DFT (r2SCAN) predicts that nitrogen in an interstitial position in ordered Ga0.75Al0.25P (P-43m, no. 215) (alloy with an ordered atomic arrangement) (remark: this charge state isn't settled) has a Bader charge of the N atom (defect charge +1) of -2.03 e.